Relaxed structures from a DFT study of these cases:
- a 2-atom Sn cluster on bare wurtzite ZnO(10-10)
- a single Sn adatom on bare wurtzite ZnO(10-10)
- a 3-atom Sn cluster on bare wurtzite ZnO(10-10)
- a 4-atom Sn cluster on bare wurtzite ZnO(10-10)

They can include metastable forms and reference structures, such as a clean host or a free molecule. Learned potentials proposed many of the starting structures, and made any amorphous part.

A slab (O64Sn4Zn64), relaxed in rev-vdW-DF2 with the first 64 atoms held:
132
Lattice="12.9027 0 0 0 10.3924 0 0 0 27.8" pbc="T T F"
O 1.607 1.972 2
O 4.833 1.972 2
O 8.059 1.972 2
O 11.284 1.972 2
O 1.607 7.168 2
O 4.833 7.168 2
O 8.059 7.168 2
O 11.284 7.168 2
Zn 1.607 0.163 2.344
Zn 4.833 0.163 2.344
Zn 8.059 0.163 2.344
Zn 11.284 0.163 2.344
Zn 1.607 5.359 2.344
Zn 4.833 5.359 2.344
Zn 8.059 5.359 2.344
Zn 11.284 5.359 2.344
Zn 3.22 2.578 2.815
Zn 6.446 2.578 2.815
Zn 9.671 2.578 2.815
Zn 12.897 2.578 2.815
Zn 3.22 7.774 2.815
Zn 6.446 7.774 2.815
Zn 9.671 7.774 2.815
Zn 12.897 7.774 2.815
O 3.22 4.541 2.964
O 6.446 4.541 2.964
O 9.671 4.541 2.964
O 12.897 4.541 2.964
O 3.22 9.737 2.964
O 6.446 9.737 2.964
O 9.671 9.737 2.964
O 12.897 9.737 2.964
O 3.22 1.941 4.765
O 6.446 1.941 4.765
O 9.671 1.941 4.765
O 12.897 1.941 4.765
O 3.22 7.137 4.765
O 6.446 7.137 4.765
O 9.671 7.137 4.765
O 12.897 7.137 4.765
Zn 3.22 5.179 4.878
Zn 6.446 5.179 4.878
Zn 9.671 5.179 4.878
Zn 12.897 5.179 4.878
Zn 3.22 10.376 4.878
Zn 6.446 10.376 4.878
Zn 9.671 10.376 4.878
Zn 12.897 10.376 4.878
Zn 1.607 2.556 5.675
Zn 4.833 2.556 5.675
Zn 8.059 2.556 5.675
Zn 11.284 2.556 5.675
Zn 1.607 7.752 5.675
Zn 4.833 7.752 5.675
Zn 8.059 7.752 5.675
Zn 11.284 7.752 5.675
O 1.607 4.53 5.758
O 4.833 4.53 5.758
O 8.059 4.53 5.758
O 11.284 4.53 5.758
O 1.607 9.726 5.758
O 4.833 9.726 5.758
O 8.059 9.726 5.758
O 11.284 9.726 5.758
O 1.611 1.938 7.591
O 4.829 1.938 7.591
O 8.053 1.938 7.585
O 11.29 1.938 7.585
Zn 8.061 5.165 7.645
Zn 11.282 5.165 7.645
O 1.586 7.143 7.606
O 4.854 7.143 7.606
O 8.068 7.138 7.582
O 11.275 7.138 7.582
Zn 1.615 5.161 7.663
Zn 4.825 5.161 7.663
Zn 1.612 10.335 7.671
Zn 4.828 10.335 7.671
Zn 8.048 10.338 7.661
Zn 11.295 10.338 7.661
Zn 6.445 2.543 8.519
Zn 9.671 2.513 8.518
Zn 12.897 2.543 8.519
Zn 3.22 2.579 8.512
Zn 3.22 7.755 8.521
O 6.454 4.527 8.604
O 9.671 4.498 8.59
O 12.888 4.527 8.604
O 3.22 4.555 8.645
Zn 6.488 7.779 8.559
Zn 9.671 7.801 8.555
Zn 12.855 7.779 8.559
O 3.22 9.732 8.626
O 6.441 9.753 8.623
O 9.671 9.776 8.595
O 12.901 9.753 8.623
O 3.22 1.941 10.449
Zn 9.671 5.245 10.415
O 9.671 7.169 10.407
O 6.46 1.93 10.468
O 9.671 1.907 10.471
O 12.882 1.93 10.469
Zn 0.053 5.198 10.483
Zn 6.388 5.198 10.483
O 3.22 7.136 10.471
O 6.493 7.154 10.479
O 12.849 7.154 10.479
Zn 3.22 5.164 10.634
Zn 9.671 10.246 10.578
Zn 3.22 10.347 10.594
Zn 6.478 10.305 10.604
Zn 12.864 10.305 10.604
Zn 1.604 2.727 11.128
Zn 4.836 2.728 11.128
Zn 1.582 7.945 11.124
Zn 4.858 7.944 11.125
Zn 8.072 2.669 11.177
Zn 11.27 2.669 11.178
O 8.073 4.572 11.43
O 11.269 4.573 11.431
O 1.578 4.559 11.471
O 4.862 4.56 11.472
O 8.067 9.697 11.457
O 11.275 9.696 11.457
O 1.605 9.774 11.459
O 4.835 9.774 11.46
Zn 8.099 7.782 11.553
Zn 11.244 7.782 11.553
Sn 7.986 5.526 13.416
Sn 11.355 5.525 13.416
Sn 9.671 7.962 13.966
Sn 9.67 4.263 15.314
